First-principles data

ZrTaC2 (R-3m), (10-14) surface by RPBE → adsorption energy of C by RPBE 3.18 eV